Computed values

r2SCAN+D3(BJ)-ATM gives a free-standing 2D crystal of SnPdSe3 (P2_1/m) (2 monolayers) (remark: doubtful: the k-mesh, or the interpolation on it, may be too coarse) an electronic density of states near the Fermi level (within about 0.2 eV) of 0.375 states/eV per atom.